Computed values

Task: estimate the PBE0 result for Rb2TeO3 (C2/m).
Answer: magnetic moment 0.00 μB per atom

Q: What does r²SCAN give for Mg2GeO4 (Fd-3m) (no spin)?
A: The shear modulus is 109 GPa and the Young's modulus is 272 GPa.
Measurements on Mg2GeO4 (spinel, Fd-3m) find a shear modulus of 110 GPa (single crystal, 298 K).

Task: estimate the r²SCAN+rVV10 result for AuI$_2$ (C2/m).
Answer: shear modulus 8 GPa and Young's modulus 20 GPa

Task: estimate the r²SCAN+DMFT at 600 K with no U on the anions result for BiTi$_8$O$_7$ (Cmmm).
Answer: weight of the conductivity under 0.5 eV by DMFT, as a share of the bands' 85 %, daylight transmittance of a metal's 10 nm film by DMFT 33 %, solar absorptance of a flat surface by DMFT 51.6 %, absorption coefficient at 5000 nm by DMFT 23.0 per μm, reflectance at 5000 nm by DMFT 78 % and paramagnet's gap in DMFT's optics 0.0 eV

Q: What does r²SCAN+rVV10 give for zinc-blende CdSe (F$\bar{4}$3m)?
A: The largest acousto-optic figure of merit for longitudinal sound is 13.82 10⁻¹⁵ s³/kg, the largest Brillouin figure n⁷p²/ρv is 20.9 10⁻⁹ m² s/kg, the change of the mean refractive index with pressure is -6.77 10⁻³ per GPa and the largest stress-optic coefficient is 32.5 per TPa.

Task: estimate the r²SCAN result for a ScHf$_6$N(110) slab (C2/c).
Answer: surface energy 2.10 J/m²

Task: estimate the r²SCAN+rVV10 result for InTe (Fm$\bar{3}$m).
Answer: contrast of the reflectance between polarisations at 633 nm 0 points, mean ε2 of the transitions between bands from 800 to 2500 nm 0.0, mean absorption of a small sphere in water from 700 to 1350 nm 16.3 μm² per μm³ and mean absorption of a small sphere in water from 400 to 700 nm 10.1 μm² per μm³

Task: estimate the GGA-PBEsol result for SmCuSb$_2$ (P4/nmm).
Answer: volume 22.5 Å³ per atom

Q: What does G₀W₀@r²SCAN, before the exciton give for In3GaO6 (R-3)?
A: The theoretical band gap by G0W0, before the exciton is 3.30 eV.

Task: estimate the HSE result for Rb$_2$GeSe$_3$ (C2/m).
Answer: theoretical band gap 2.45 eV

Q: What does Eliashberg theory (on r²SCAN's linear response, with PBEsol's spin-orbit correction) give for NiPd$_2$Te$_2$ (Ibam)?
A: The Sommerfeld coefficient γ in r2SCAN, with any correction for spin-orbit coupling is 7.74 mJ/(mol K²), the superconducting temperature by anisotropic Eliashberg theory in r2SCAN, with any correction for spin-orbit coupling is 0.2 K, the electron-phonon coupling λ is 0.403, the superconducting temperature by isotropic Eliashberg theory in r2SCAN, with any correction for spin-orbit coupling is 0.2 K, the London penetration depth without defects in r2SCAN, with any correction for spin-orbit coupling is 69 nm and the coherence length without defects in r2SCAN, with any correction for spin-orbit coupling is 2230 nm.

Q: What does HSE give for scheelite LaNbO$_4$?
A: The magnetic moment is 0.00 μB per atom.

Q: What does HSE give for CsMnH$_3$ (P6$_3$/mmc)?
A: The theoretical band gap is 2.64 eV.

Q: What does r²SCAN give for Hf$_4$TaN$_5$ (I4/m)?
A: The density is 14.07 g/cm³, the energy above competing phases is 97 meV/atom, the cohesive energy is 7.44 eV/atom and the states at Fermi level is 0.22 per eV per atom.

Q: What does phonons alone in PBEsol, at 300 K give for Sc2ZrTe4 (C2/m)?
A: The mean free path of electrons at 300 K is 8.5 nm.

Task: estimate the HSE result for Ba$_3$TeO$_4$Br$_2$ (Amm2).
Answer: theoretical least direct gap 4.79 eV